First-principles data

AuAg2Sn (space group I-4m2), substitutional In on the Ag site (site 1 of 2), 1 out of 16; DFT-r2SCAN; DOS near EF (about ±0.4 eV) 0.328 states/eV per atom
(11-20) Eu2H3Br surface (space group P-3m1), 7.9 Å slab; DFT-PBEsol; magnetization M 2.3 μB per atom
(010) KSnH surface (space group P2_1/m), 6.9 Å slab; DFT-PBEsol; E_vac − E_CBM 1.6 eV
Ti2TaCo (space group P4/mmm); DFT-PBEsol; volume per atom 15 A^3/atom
Ta2Si (space group I4/mcm), (100) surface, 15.3 Å film; DFT-PBEsol; work function Φ 4.0 eV
Ru3IrCu2Al6 (space group P4/mmm), neutral Al vacancy (next to 6 Al, 4 Cu and 4 Ir), 48-atom cell; DFT-r2SCAN; average outward relaxation of the first-neighbor shell around the defect -0.055 Å; maximum host-atom displacement 0.134 Å
Y3NiGa3Sn2 (space group P-62m), (10-10) surface, 12.4 Å film; HSE03 (remark: doubtful: it includes the strain energy of another functional's geometry); E_surf 0.8 J/m^2
(10-11) Ta6Zn7 surface (space group R-3m), 4.3 Å slab; HISS; DOS near EF (about ±0.2 eV) 0.669 states/eV per atom
Cr4NiGaS8 (space group I-4m2), neutral S vacancy (next to 3 Cr and 1 Ni), 28-atom cell; DFT-PBEsol; DOS near EF (about ±0.4 eV) 0.372 states/eV per atom; spin polarisation in the vicinity of the Fermi level 38.32 %; net spin magnetic moment per cell 23.29 μ_B; maximum spin magnetic moment on a single atom 2.852 μ_B
(010) CdZn2O3 surface (space group Cc), 5.0 Å slab; HISS; E_vac − E_CBM 3.5 eV
(010) YCuO3 surface (space group Pbcm), 12.1 Å slab; SCAN+rVV10 (remark: doubtful: it includes the strain energy of another functional's geometry); E_surf 1.4 J/m^2
(100) ordered Ga0.6Al0.4P0.8Sb0.2 surface (space group Imm2), 7.9 Å slab; TASK; ionization potential (IP) 5.0 eV
(100) AuSnBi2 surface (space group Pmmn), 3.9 Å slab; DFT-PBEsol (remark: doubtful); work function Φ 4.2 eV
Nb2PtSi2 (space group C2/m), substitutional Co on the Pt site, 1 out of 6; DFT-HSE06; ΔE_sub 1.1 eV
(110) In2AlAs3 surface (space group Cmc2_1), 8.2 Å slab; DFT-HSE06; E_vac − E_CBM 3.6 eV
Zr2PdNiCu2Ga2 (space group P-4m2); DFT-HSE06; DOS near EF (about ±0.4 eV) 0.288 states/eV per atom
LiLuNiSn (space group F-43m), Y substituting for Lu, 1 in 8; r2SCAN+rVV10+SOC; calculated widest DOS gap near the Fermi level EF 0.492 eV; calculated occupied-unoccupied gap 0.492 eV
(100) Rb2NiS2 surface (space group Immm), 10.3 Å slab; DFT-r2SCAN; E_vac − E_CBM 1.9 eV
(010) Ti2WCu4Al surface (space group P2_1/m), 8.4 Å slab; AM05; DOS near EF (about ±0.2 eV) 0.686 states/eV per atom
Ca2MgO3 (space group Immm); r2SCAN+rVV10; calculated widest DOS gap near the Fermi level EF 4.727 eV; calculated occupied-unoccupied gap 4.727 eV
Mg4Au5Al (space group P4/mmm), neutral Al-site vacancy, 40 atoms per supercell, pure elements as reference; PET-OMat-S (machine-learned potential); energy of formation 0.6 eV
(110) MgHf2Zr surface (space group P4mm), 4.4 Å slab; DFT-HSE06 (remark: doubtful: it includes the strain energy of another functional's geometry); E_surf 1.5 J/m^2
(100) CaBiO2I surface (space group I4mm), 9.9 Å slab; optB86b-vdW; ionization potential (IP) 4.3 eV
ErAgTe2 (space group P-42_1m); DFT-PBEsol; calculated energy band gap 0.0 eV
lanthanum fluoride molybdate (LaMoO4F) (space group C2/m), substitutional P on the O site (site 1 of 3), 1 out of 16; DFT-HSE06 (remark: doubtful); calculated widest DOS gap near the Fermi level EF 1.607 eV
(100) ThAsS surface (space group P4/nmm), 6.0 Å slab; MACE-MPA-0 (machine-learned potential); E_surf 1.0 J/m^2
(10-10) PtAg5 surface (space group P-62m), 12.8 Å slab; r2SCAN+SOC; work function Φ 4.3 eV
RhZn, (110) film, about 10 Å thick, with Au for the outermost Rh; DFT-HSE06; work function Φ 4.9 eV
(100) SrRh2Sn2 surface (space group I4/mmm), 6.6 Å slab; rev-vdW-DF2; DOS near EF (about ±0.2 eV) 0.643 states/eV per atom
CdZn5O6 (space group C222), neutral Zn vacancy (site 2 of 3), 24-atom cell; r2SCAN0 (remark: doubtful); calculated widest DOS gap near the Fermi level EF 1.840 eV
Ba2AuN (space group R3m), (11-20) surface, 7.9 Å film; DFT-r2SCAN; calculated energy band gap 1.0 eV
K4RuN6O12 (space group R-3), neutral K-site vacancy (site 2 of 2), 46 atoms/cell; DFT-PBEsol; net spin magnetic moment per cell 1 μ_B